Calculations on tetragonal In4PdZr3 (P4/mmm) with r²SCAN yield a resistivity times mean free path along worst axis of 23.1 ×10⁻¹⁶ Ω m². Calculations on hexagonal Co6Ge6Ho (P6/mmm) with r²SCAN yield a resistivity times mean free path along worst axis of 55.7 ×10⁻¹⁶ Ω m². Calculations on hexagonal CuGeTm (P63/mmc) with r²SCAN yield a resistivity times mean free path along worst axis of 76.1 ×10⁻¹⁶ Ω m². Calculations on orthorhombic Ag5Ca2Ga3 (Cmc21) with r²SCAN yield a resistivity times mean free path along worst axis of 40.0 ×10⁻¹⁶ Ω m².